Computed values

N12 run on Zn2HgCdS4 in Ama2 finished: hole effective mass (harmonic mean over directions) = 0.370 m0, ΔE relative to the I-4 configuration = 13.07 meV per atom
DFT-HSE06 run on SnPb4Se3Te2 in R-3m (remark: doubtful) finished: hole effective mass (harmonic mean over directions) = 0.111 m0
DFT-PBEsol run on AlAgGeS4 in P1 (remark: doubtful: the gap is so narrow that the bands may be inverted) finished: hole effective mass (harmonic mean over directions) = 1.068 m0
TASK run on CH3BrClF in Pnma finished: hole effective mass (harmonic mean over directions) = 2.015 m0
SG4 run on GaIn3Ba2O8 in P3 finished: hole effective mass (harmonic mean over directions) = 0.895 m0
TASK run on C24H12Cl6 in P-1 (remark: doubtful) finished: hole effective mass (harmonic mean over directions) = 3.629 m0
DFT-r2SCAN run on CaGa2SiO6 in Cc (remark: doubtful) finished: hole effective mass (harmonic mean over directions) = 6.749 m0
DFT-r2SCAN run on RbVN2 in Fd-3m (remark: doubtful) finished: hole effective mass (harmonic mean over directions) = 0.288 m0
AK13 run on MgCd2Zn4Te7 in R3m finished: hole effective mass (harmonic mean over directions) = 0.451 m0
DFT-PBEsol run on NbTaLa2O8 in C2, -1.6% biaxial strain in the (100) plane (remark: doubtful) finished: hole effective mass (harmonic mean over directions) = 2.468 m0
DFT-PBEsol run on Zn4Mg3Te7 in Cm finished: hole effective mass (harmonic mean over directions) = 0.270 m0, GH = 17.10 GPa, Hill Young's modulus EH = 45.36 GPa, VRH Poisson's ratio = 0.326, polycrystalline longitudinal sound velocity = 3.705 km/s
TASK run on B5PAs3Sb in R3m, +1% biaxial strain in the (0001) plane, other dimensions held finished: hole effective mass (harmonic mean over directions) = 0.237 m0
rev-vdW-DF2 run on LuSeCl in Pmmn (remark: doubtful) finished: hole effective mass (harmonic mean over directions) = 0.591 m0
DFT (LDA) run on SiF4 in C2/c (remark: doubtful) finished: hole effective mass (harmonic mean over directions) = 6.852 m0
DFT-PBEsol run on WMoZr6N12 in Cm (remark: doubtful) finished: hole effective mass (harmonic mean over directions) = 1.698 m0
DFT-PBEsol run on 15R-silicon carbide in R3m, +1.6% uniaxial strain along [1-100] finished: hole effective mass (harmonic mean over directions) = 0.712 m0, strain energy = 3.757 meV per atom, σ_uniaxial (tensile > 0) = 7.307 GPa; vs experimental value: unstrained SiC (α, P63mc): hole mass 1 m_e (weighted average)
DFT-PBEsol run on β-beryllium oxide, +2% biaxial strain in the (100) plane finished: hole effective mass (harmonic mean over directions) = 1.934 m0, optical transition energy (median) = 13.45 eV, strain energy = 6.993 meV per atom, direction-averaged in-plane stress σip (positive for tension) = 7.981 GPa
TPSS run on In2Al3P5 in R3m finished: hole effective mass (harmonic mean over directions) = 0.327 m0
rev-vdW-DF2 run on AlB2N2As in Fmm2 finished: hole effective mass (harmonic mean over directions) = 0.620 m0
DFT-r2SCAN run on ordered Rb0.8K0.2H in R-3m (remark: doubtful) finished: hole effective mass (harmonic mean over directions) = 1.021 m0
PBEsol+D3(BJ) run on CaPS3 in R-3 (remark: doubtful) finished: hole effective mass (harmonic mean over directions) = 1.528 m0
DFT-r2SCAN run on FeCdRbCsH6 in P3m1, on the lattice of CsRbMgFeH6 (remark: doubtful) finished: hole effective mass (harmonic mean over directions) = 6.515 m0
DFT (LDA) run on C6H6Cl2N2O in P-1 (remark: doubtful) finished: hole effective mass (harmonic mean over directions) = 3.701 m0
DFT-r2SCAN run on Ag5F4I in I4/m finished: hole effective mass (harmonic mean over directions) = 0.894 m0, optical transition energy (median) = 5.406 eV
TASK run on B2 strontium oxide (remark: doubtful) finished: hole effective mass (harmonic mean over directions) = 1.135 m0
rVV10 run on CCl3F3Ge in C2/m, on the lattice of CCl3F3Si finished: hole effective mass (harmonic mean over directions) = 2.639 m0
DFT-PBEsol run on AlIn2PAs2 in Pm, +2% uniaxial strain along [001], other dimensions held (remark: doubtful: the gap is so narrow that the bands may be inverted) finished: hole effective mass (harmonic mean over directions) = 0.063 m0
DFT-HSE06 run on gadolinium niobate (GdNbO4) in C2/c, +1% uniaxial strain along [010] finished: hole effective mass (harmonic mean over directions) = 1.566 m0, largest atomic spin magnetic moment = 6.939 Bohr magnetons
mTASK run on tin monoxide (SnO) in Pmn2_1, +2.25% shear strain between [100] and [001] finished: hole effective mass (harmonic mean over directions) = 0.700 m0
HSEsol run on GeH3Br in Cmc2_1 (remark: doubtful) finished: hole effective mass (harmonic mean over directions) = 1.363 m0
DFT-r2SCAN run on Zn2CaCs2S4 in C2/m, -1% uniaxial strain along [010] (remark: doubtful) finished: hole effective mass (harmonic mean over directions) = 0.870 m0
DFT-r2SCAN run on Al4GaSc3N8 in Cm, +2% biaxial strain in the (010) plane, other dimensions held finished: hole effective mass (harmonic mean over directions) = 1.231 m0, strain energy = 11.33 meV per atom, direction-averaged in-plane stress σip (positive for tension) = 7.555 GPa